Simulation summary

formula  symmetry  system  method  remark  result
Au₂InSn  P4/mmm  on the lattice of Au2AgSn  HSE12s  -  near-Fermi-level density of states (DOS, window half-width ≈ 0.2 eV) 0.304 states/eV per atom
CaAuAs  P-6m2  +2.4% uniaxial strain along [1-100], other dimensions held  DFT-HSE06  -  near-Fermi-level density of states (DOS, window half-width ≈ 0.2 eV) 0.163 states/eV per atom; average Fermi velocity 5.124 10⁵ m/s
Fe2CoGe  F-43m  -  DFT-PBEsol  -  near-Fermi-level density of states (DOS, window half-width ≈ 0.2 eV) 0.522 states/eV per atom; average Fermi velocity 3.573 10⁵ m/s; spin polarization near the Fermi level 19.00 %; maximum local spin moment 2.672 μB
TaTiPtSe₆  Cm  -  TM  -  near-Fermi-level density of states (DOS, window half-width ≈ 0.2 eV) 0.524 states/eV per atom
Pd₇Cd  Fm3̄m  -1.2% biaxial strain in the (110) plane  HISS  -  near-Fermi-level density of states (DOS, window half-width ≈ 0.2 eV) 0.972 states/eV per atom; energy relative to the unstrained structure 2.940 meV/atom; mean in-plane stress (negative in compression) -2.610 GPa
CaLaFe₄Si₄  P4/mmm  -  PBEsol+SOC  -  near-Fermi-level density of states (DOS, window half-width ≈ 0.2 eV) 0.766 states/eV per atom
Hf₂Co  I4/mcm  on the lattice of Ta2Co  DFT-PBEsol  -  near-Fermi-level density of states (DOS, window half-width ≈ 0.2 eV) 1.202 states/eV per atom; Voigt–Reuss–Hill shear modulus 28.84 GPa; Hill-averaged Young's modulus 83.01 GPa; elastic stiffness coefficient c11 279.2 GPa; elastic stiffness coefficient c12 247.0 GPa; elastic stiffness coefficient c13 181.7 GPa
ScInGaTiO₆  R3  -  DFT-r2SCAN  doubtful  near-Fermi-level density of states (DOS, window half-width ≈ 0.2 eV) 0.180 states/eV per atom
W₂Ta₃Ni  P4/mmm  -  r2SCAN+rVV10  -  near-Fermi-level density of states (DOS, window half-width ≈ 0.2 eV) 0.870 states/eV per atom
Cr₈Co  I4/mmm  -  DFT-r2SCAN  -  near-Fermi-level density of states (DOS, window half-width ≈ 0.2 eV) 0.793 states/eV per atom; spin polarization near the Fermi level 17.13 %; maximum local spin moment 1.687 μB
MgPtNiIn  F4̄3m  -  WC+SOC  -  near-Fermi-level density of states (DOS, window half-width ≈ 0.2 eV) 0.516 states/eV per atom; average Fermi velocity 6.493 10⁵ m/s
Mn₆GaGe  P4/mmm  -  TM  -  near-Fermi-level density of states (DOS, window half-width ≈ 0.2 eV) 0.749 states/eV per atom; spin polarization near the Fermi level -11.86 %; maximum local spin moment 3.293 μB
SrIrGaO₆  P312  -  rSCAN  doubtful: the average over energy may be far from the value at the Fermi level itself, and can even change the other way  near-Fermi-level density of states (DOS, window half-width ≈ 0.2 eV) 0.703 states/eV per atom
Fe5Ga  C2/m  spins ferromagnetic  DFT-r2SCAN  -  near-Fermi-level density of states (DOS, window half-width ≈ 0.2 eV) 0.482 states/eV per atom; spin polarization near the Fermi level -23.64 %; maximum local spin moment 2.734 μB
MnFe₂PdNi₂  Pmmm  -  DFT-r2SCAN  not the ground state  near-Fermi-level density of states (DOS, window half-width ≈ 0.2 eV) 0.588 states/eV per atom; spin polarization near the Fermi level -54.66 %; maximum local spin moment 3.509 μB
YPd₄Cu₂Si  R3̄m  +1.5% biaxial strain in the (0001) plane  WC  -  near-Fermi-level density of states (DOS, window half-width ≈ 0.2 eV) 0.481 states/eV per atom
Mg₂ZrCu  I4/mmm  -  HSE12s  -  near-Fermi-level density of states (DOS, window half-width ≈ 0.2 eV) 0.345 states/eV per atom
VPtSe₂Te₂  P6̄m2  -  r2SCAN+rVV10  -  near-Fermi-level density of states (DOS, window half-width ≈ 0.2 eV) 0.606 states/eV per atom; spin polarization near the Fermi level 39.85 %; maximum local spin moment 1.402 μB
Zr₂S₃  C2/m  -2.25% uniaxial strain along [100]  TM  -  near-Fermi-level density of states (DOS, window half-width ≈ 0.2 eV) 0.466 states/eV per atom
TaNbWRu3  P4mm  -  DFT-PBEsol  -  near-Fermi-level density of states (DOS, window half-width ≈ 0.2 eV) 1.002 states/eV per atom
Zr₂TiWSi₄  Pm  +1.5% biaxial strain in the (001) plane  DFT-r2SCAN  -  near-Fermi-level density of states (DOS, window half-width ≈ 0.2 eV) 0.501 states/eV per atom; energy relative to the unstrained structure 6.423 meV/atom; mean in-plane stress (negative in compression) 4.236 GPa
Zr₆PdBi₂  P6̄2m  -  LAK  -  near-Fermi-level density of states (DOS, window half-width ≈ 0.2 eV) 0.603 states/eV per atom
Hf₂Ni₂Au  P4/mbm  -3% biaxial strain in the (100) plane  DFT-HSE06  -  near-Fermi-level density of states (DOS, window half-width ≈ 0.2 eV) 0.335 states/eV per atom; energy relative to the unstrained structure 31.04 meV/atom; mean in-plane stress (negative in compression) -10.76 GPa
VRuCoPd  Pmmm  -  DFT (LDA)  -  near-Fermi-level density of states (DOS, window half-width ≈ 0.2 eV) 0.875 states/eV per atom; average Fermi velocity 3.239 10⁵ m/s